Computed values

crystal	space group	system	theory	remark	isotropic ²⁹Si hyperfine parameter A_iso [MHz]	axial component b of the ²⁹Si hyperfine tensor (A∥ = a + 2b) [MHz]
diamond cubic Si	Fd3̄m	nearest-neighbor Sn_Si–Cᵢ pair, charge -1, spin 1/2, about Cs symmetry, nucleus: Si with 1 C at 1.79 Å and 3 Si at 2.32 to 2.41 Å, 3.1 Å from the atom with the most spin	r2SCAN on HSE06 geometries	probably depends on the cell's size; the isotropic part lacks core polarization	-54.0	-0.62
β-Si3N4	P63/m	interstitial Si, charge -1, spin 1/2, about Cs symmetry, nucleus: Si with 1 N at 2.08 Å and 1 Si at 2.28 Å, part of the defect and with the most spin	PBEsol on HSE06 geometries	the isotropic part lacks core polarization	-7.25	-75.8
4H-SiC	P6₃mc	nearest-neighbor N_C–V_C pair, 4H polytype, charge 0, spin 1/2, on the hexagonal site of C and the quasi-cubic site of C, about Cs symmetry, nucleus: Si with 2 C at 2.01 Å and 3 Si at 2.37 to 2.63 Å, 2.63 Å from the atom with the most spin	r2SCAN on HSE06 geometries	the isotropic part lacks core polarization	78.2	-8.90
alpha-quartz SiO₂	-	nearest-neighbor As_Si–C_Si pair, charge 0, spin 1/2, about C1 symmetry, nucleus: Si with 4 O at 1.61 to 1.62 Å, 3.18 Å from the atom with the most spin	PBEsol on HSE06 geometries	this charge is never the stable one; the isotropic part lacks core polarization	-5.20	-1.89